Computed values

CuRbCl2F [I4/mcm, tetragonal]
functional: r2SCAN+U
formation energy from the elements: -1.68 eV atom⁻¹

Pt4RhTa5 [P4/mmm, tetragonal]
functional: r2SCAN meta-GGA
formation energy from the elements: -0.65 eV atom⁻¹

GaInBa [P-6m2, hexagonal]
functional: r2SCAN meta-GGA
formation energy from the elements: -0.57 eV atom⁻¹

Hf2YN3 [Immm, orthorhombic]
functional: r2SCAN meta-GGA
formation energy from the elements: -1.91 eV atom⁻¹

Rb5GdCr4O16 [P2/m]
functional: r2SCAN meta-GGA
formation energy from the elements: -2.26 eV atom⁻¹

Ca2Rh3Sb [R-3m]
functional: r2SCAN meta-GGA
formation energy from the elements: -0.69 eV atom⁻¹

Ag10Si3S11 [P-1, triclinic]
functional: r2SCAN meta-GGA
formation energy from the elements: -0.40 eV atom⁻¹

TiAg3F8 [C222, orthorhombic]
functional: r2SCAN meta-GGA
formation energy from the elements: -2.21 eV atom⁻¹

Fe19Th5P12 [C2/m, monoclinic]
functional: r2SCAN meta-GGA
formation energy from the elements: -0.63 eV atom⁻¹

Bi2Cu2Ba [P4/nmm, tetragonal]
functional: r2SCAN+rVV10
formation energy from the elements: -0.40 eV atom⁻¹

Zn6Au2Pd [C2/m, monoclinic]
functional: r2SCAN meta-GGA
formation energy from the elements: -0.28 eV atom⁻¹

La2PtCu3Ga4 [P-4m2]
functional: r2SCAN meta-GGA
formation energy from the elements: -0.62 eV atom⁻¹

Cs2NaAlH6 [Fm-3m]
functional: r2SCAN meta-GGA
formation energy from the elements: -0.33 eV atom⁻¹

Ga5IrY3 [P-62m, hexagonal]
functional: r2SCAN meta-GGA
formation energy from the elements: -0.84 eV atom⁻¹

UTl2O4 [I4/mmm, tetragonal]
functional: r2SCAN meta-GGA
formation energy from the elements: -2.26 eV atom⁻¹

SrCoZn2Ga [P4/mmm]
functional: r2SCAN meta-GGA
formation energy from the elements: -0.21 eV atom⁻¹